We ran PBEsol on Hf3TaBi2As2 (space group P3m1) and found that its density of states within about 0.2 eV of the Fermi energy is 0.365 states/eV per atom, its polycrystalline shear modulus in the Voigt-Reuss-Hill approximation is 56.71 GPa, its modulus of elasticity (Hill average) is 147.0 GPa, its stiffness matrix element C11 is 163.2 GPa, its stiffness matrix element C12 is 91.04 GPa and its stiffness matrix element C13 is 98.80 GPa.
When BaIrMgSr (space group R3m, rhombohedral) ((0001) in-plane biaxial strain of +2.4%) is calculated with PBEsol, the density of states within about 0.2 eV of the Fermi energy is 0.762 states/eV per atom, the avg. Fermi velocity vF is 3.497 10⁵ m/s, the total energy per atom referenced to zero strain is 9.845 meV atom⁻¹ and the ⟨σ∥⟩ (tension positive) is 1.800 GPa.
We ran LDA on InNSr (space group P4/nmm, tetragonal) and found that its density of states within about 0.2 eV of the Fermi energy is 0.173 states/eV per atom.
We ran TM on Cd2NiY3 (space group P-3m1, trigonal) (at the lattice parameters of Y3PtCd2) and found that its density of states within about 0.2 eV of the Fermi energy is 0.699 states/eV per atom.
We ran HSE06 on HfSi4TiW2 (space group Pmmm, orthorhombic) and found that its density of states within about 0.2 eV of the Fermi energy is 0.392 states/eV per atom.
When A15 Nb3Pt (space group Pm-3n, cubic) ((110) in-plane biaxial strain of -3%) is calculated with LDA, the density of states within about 0.2 eV of the Fermi energy is 1.198 states/eV per atom.
When SrLaRu2Ge2 (space group P4mm) (+2.25% shear strain between [100] and [001]) is calculated with LDA, the density of states within about 0.2 eV of the Fermi energy is 0.730 states/eV per atom, the total energy per atom referenced to zero strain is 0.787 meV atom⁻¹ and the τ is 0.523 GPa.
We ran optB88-vdW+SOC on Y2PdCu3Ga4 (space group P-4m2) and found that its density of states within about 0.2 eV of the Fermi energy is 0.501 states/eV per atom.
We ran PBEsol on α-O4Sr2V (space group I4/mmm, tetragonal) ((001) in-plane biaxial strain of +1.5%) and found that its density of states within about 0.2 eV of the Fermi energy is 0.387 states/eV per atom, its spin polarization around the Fermi energy is 84.65 %, its largest local spin magnetic moment μ_spin is 0.745 μ_B, its total energy per atom referenced to zero strain is 4.705 meV atom⁻¹ and its ⟨σ∥⟩ (tension positive) is 3.644 GPa.
When Ni2Pt5 (space group I4/mmm, tetragonal) is calculated with AM05, the density of states within about 0.2 eV of the Fermi energy is 1.767 states/eV per atom, the spin polarization around the Fermi energy is -16.87 % and the largest local spin magnetic moment μ_spin is 0.591 μ_B.
When chi-Co3W ((0001) in-plane biaxial strain of +1.2%) is calculated with HSEsol, the density of states within about 0.2 eV of the Fermi energy is 0.248 states/eV per atom, the spin polarization around the Fermi energy is -11.59 % and the largest local spin magnetic moment μ_spin is 1.129 μ_B.
When LuCu2Si (space group Cmcm) (+2% biaxial strain in the (100) plane, other dimensions held) is calculated with PBEsol, the density of states within about 0.2 eV of the Fermi energy is 0.399 states/eV per atom, the total energy per atom referenced to zero strain is 8.835 meV atom⁻¹ and the ⟨σ∥⟩ (tension positive) is 4.769 GPa.
When NiRhRu4 (space group P3m1, trigonal) (under 5 GPa pressure) is calculated with r2SCAN+rVV10, the density of states within about 0.2 eV of the Fermi energy is 0.946 states/eV per atom.
When SnSi4CGe4 (space group I-4m2) (+4.5% shear strain between [110] and [001]) is calculated with PBEsol, the density of states within about 0.2 eV of the Fermi energy is 0.205 states/eV per atom, the total energy per atom referenced to zero strain is 7.295 meV atom⁻¹ and the τ is 2.596 GPa.
We ran BEEF-vdW on NbCoCu4 (space group F-43m) (remark: doubtful: the average over energy may be far from the value at the Fermi level itself, and can even change the other way) and found that its density of states within about 0.2 eV of the Fermi energy is 0.397 states/eV per atom.
We ran MS1 on Co2MgNb (space group Fm-3m, cubic) and found that its density of states within about 0.2 eV of the Fermi energy is 0.481 states/eV per atom, its avg. Fermi velocity vF is 3.652 10⁵ m/s, its spin polarization around the Fermi energy is 47.25 % and its largest local spin magnetic moment μ_spin is 0.931 μ_B.
When Al3Pt2 (space group P6_3/mmc, hexagonal) (under 9 GPa pressure) is calculated with r2SCAN-L, the density of states within about 0.2 eV of the Fermi energy is 0.389 states/eV per atom.
When V2Re2C3 (space group C2/m) is calculated with r²SCAN, the density of states within about 0.2 eV of the Fermi energy is 0.457 states/eV per atom.
When Al2C2NbZr3 (space group P3m1, trigonal) ((0001) in-plane biaxial strain of +2%) is calculated with LDA, the density of states within about 0.2 eV of the Fermi energy is 0.387 states/eV per atom.
We ran HSE06 on Zr4Ti2TaBi (space group Amm2) and found that its density of states within about 0.2 eV of the Fermi energy is 0.705 states/eV per atom.
When Al4NP2Sb (space group P3m1, trigonal) is calculated with AM05, the density of states within about 0.2 eV of the Fermi energy is 0.110 states/eV per atom.
When NiO6PtSr2 (space group R-3, rhombohedral) ((11-20) in-plane biaxial strain of -1.5%) is calculated with PBEsol, the density of states within about 0.2 eV of the Fermi energy is 0.541 states/eV per atom, the total energy per atom referenced to zero strain is 3.804 meV atom⁻¹ and the ⟨σ∥⟩ (tension positive) is -3.432 GPa.
When CoCr3 (space group Pm-3n, cubic) (+0.8% uniaxial strain parallel to [001]) is calculated with LDA, the density of states within about 0.2 eV of the Fermi energy is 1.649 states/eV per atom, the spin polarization around the Fermi energy is -3.44 % and the largest local spin magnetic moment μ_spin is 0.350 μ_B.
We ran TM on MoNbSSe5W (space group Cm, monoclinic) and found that its density of states within about 0.2 eV of the Fermi energy is 0.365 states/eV per atom.
We ran vdW-DF3-opt1 on O2Y3 (space group R-3m, rhombohedral) (remark: doubtful: the average over energy may be far from the value at the Fermi level itself, and can even change the other way) and found that its density of states within about 0.2 eV of the Fermi energy is 0.844 states/eV per atom.
We ran LDA on NbRuMo6 (space group P4/mmm) and found that its density of states within about 0.2 eV of the Fermi energy is 0.911 states/eV per atom.
We ran LDA on Ag8Pb (space group I4/mmm) (on the lattice of Ag8Ga) and found that its density of states within about 0.2 eV of the Fermi energy is 0.227 states/eV per atom.
When Ni2Cu3 (space group P-3m1) is calculated with PBEsol, the density of states within about 0.2 eV of the Fermi energy is 1.215 states/eV per atom.
When orthorhombic SnTi3 is calculated with HISS, the density of states within about 0.2 eV of the Fermi energy is 0.596 states/eV per atom.
We ran r2SCAN+SOC on SrCu2SnSb2 (space group P-3m1) and found that its density of states within about 0.2 eV of the Fermi energy is 0.153 states/eV per atom.
We ran OFR2 on B2Ir2Sr (space group Fddd, orthorhombic) ((001) in-plane biaxial strain of +4.5%) and found that its density of states within about 0.2 eV of the Fermi energy is 0.259 states/eV per atom.
We ran v2-sregTM on As5BGaIn3 (space group R3m, rhombohedral) and found that its density of states within about 0.2 eV of the Fermi energy is 0.042 states/eV per atom.